Computed values

According to MACE-MPA-0 (machine-learned potential), TiZrSr₂O₆ in P4/mmm has a lowest zone-center optical phonon frequency (negative if imaginary) of -262.8 cm⁻¹.
According to SevenNet-l3i5 (machine-learned potential), Ba2ZrTiO6 in Fm-3m has a lowest zone-center optical phonon frequency (negative if imaginary) of 90.31 cm⁻¹.
At the r2SCAN level, löllingite-type RuAs₂ (under 8 GPa) shows a lowest zone-center optical phonon frequency (negative if imaginary) of 138.7 cm⁻¹.
According to r2SCAN, fluorite-type CoSi2 in Fm-3m (+1% uniaxial strain along [111], other dimensions held) has a lowest zone-center optical phonon frequency (negative if imaginary) of 329.9 cm⁻¹.